Calculated properties

crystal, symmetry, system, functional, remark, result
amorphous In-Ga-Zn oxide (In:Ga:Zn = 5:1:3), -, "O atom (bonded to 3 In and 1 Zn; 2.77 Å from the defect) at an O vacancy holding one H (charge +1; as H on metal; the missing O was bonded to 3 In and 1 Zn; nearest metals In at 2.0 Å, In at 2.2 Å, Zn at 2.2 Å, In at 2.7 Å and In at 3.5 Å)", r2SCAN, such values missed their lab check; a learned potential made the glass, ¹⁷O QCC (C_Q) -2.91 MHz; electric-field-gradient (EFG) asymmetry η 0.84
wurtzite AlN, P63mc, "interstitial Mo, in the growth that favours it most, with chemical potentials relative to the elements of 0 eV for Mo", r2SCAN with HSE06 band edges, a lower state may be missing; an unsure finite-size correction; the guest may have taken a host atom's site; not checked against measurements, charge-state +5 formation energy (E_F at the VB maximum) 0.75 eV; charge-state +4 formation energy (E_F at the VB maximum) 0.85 eV